formula, method, remark, result
amorphous Ge42As28Se30, r²SCAN+rVV10, a learned potential made the glass, average Born effective charge of As -0.46 e; average Born effective charge of Ge 1.64 e; average Born effective charge of Se -2.06 e
"non-crystalline Al-La-Hf-O-N (cation ratio Al:La:Hf = 46:30:24, N/(N+O) = 0.3)", r²SCAN with HSE06's shift, a learned potential made the glass, theoretical Tauc gap energy ET 3.890 eV; refractive index at 633 nm 2.088